Computed values

We ran GGA-PBE on W3Ag intermetallic (space group Cmmm, no. 65) and found that its density of states within about 0.2 eV of the Fermi energy is 0.603 states/eV per atom and its average vF is 5.439 10⁵ m/s. When ScAg2 intermetallic (space group I4/mmm, no. 139) is calculated with DFT-LDA, the density of states within about 0.2 eV of the Fermi energy is 0.421 states/eV per atom and the average vF is 5.008 10⁵ m/s. When S (sulphur) (space group Pm-3m, no. 221) is calculated with r²SCAN, the density of states within about 0.2 eV of the Fermi energy is 0.423 states/eV per atom and the average vF is 15.58 10⁵ m/s. We ran GGA-PBEsol on the (11-20) surface of RhCo intermetallic (space group R-3m, no. 166) (film 6.5 angstroms in thickness) and found that its density of states within about 0.2 eV of the Fermi energy is 1.510 states/eV per atom, its spin polarization around the Fermi energy is -22.03 % and its max. atomic spin moment ms is 1.926 μB. When the lanthanum scandium germanide La3ScGe3 (space group P-6m2, no. 187) is calculated with PW91 (remark: doubtful), the density of states within about 0.2 eV of the Fermi energy is 0.307 states/eV per atom. When the (100) surface of Ga3N2As (space group I-4m2, no. 119) (film 5.3 angstroms in thickness) is calculated with GGA-PBE, the density of states within about 0.2 eV of the Fermi energy is 0.150 states/eV per atom. We ran DFT-LDA on the (001) surface of β-tin Si (space group I41/amd) (10.6 Å film) (remark: doubtful) and found that its density of states within about 0.2 eV of the Fermi energy is 0.340 states/eV per atom. We ran GGA-PBEsol on CoPdGe2 (space group Pmn21) and found that its density of states within about 0.2 eV of the Fermi energy is 0.370 states/eV per atom. We ran GGA-PBE on the (110) surface of B2 CoTi (space group Pm-3m) (8.4 Å film) (remark: doubtful) and found that its density of states within about 0.2 eV of the Fermi energy is 0.805 states/eV per atom and its max. atomic spin moment ms is 0.696 μB. When the (110) surface of beta1-ZnNi (film 5.8 angstroms in thickness) is calculated with GGA-PBE, the density of states within about 0.2 eV of the Fermi energy is 0.453 states/eV per atom. When the (110) surface of L10 FeNi (space group P4/mmm) (5.2 Å film) is calculated with GGA-PBE, the density of states within about 0.2 eV of the Fermi energy is 0.966 states/eV per atom, the spin polarization around the Fermi energy is -65.75 % and the max. atomic spin moment ms is 2.929 μB. When the (10-10) surface of α-Ta2C (space group P-3m1) (13.4 Å film) is calculated with r²SCAN, the density of states within about 0.2 eV of the Fermi energy is 0.554 states/eV per atom. We ran GGA-PBEsol on the (001) surface of Pd2Ga intermetallic (space group Pnma, no. 62) (film 15.6 angstroms in thickness) and found that its density of states within about 0.2 eV of the Fermi energy is 0.396 states/eV per atom. We ran GGA-PBEsol on the (010) surface of WPSb (space group Cmc21, no. 36) (film 12.1 angstroms in thickness) (remark: doubtful) and found that its density of states within about 0.2 eV of the Fermi energy is 0.363 states/eV per atom. We ran GGA-PBE on the (010) surface of palladium cobalt silicide Pd4Co2Si3 (space group Amm2, no. 38) (film 20.6 angstroms in thickness) and found that its density of states within about 0.2 eV of the Fermi energy is 0.607 states/eV per atom, its spin polarization around the Fermi energy is -31.98 % and its max. atomic spin moment ms is 0.867 μB. We ran r²SCAN on the cobalt nickel boride CoNiB (space group Ima2, no. 46) and found that its density of states within about 0.2 eV of the Fermi energy is 0.733 states/eV per atom, its spin polarization around the Fermi energy is -50.72 % and its max. atomic spin moment ms is 1.270 μB.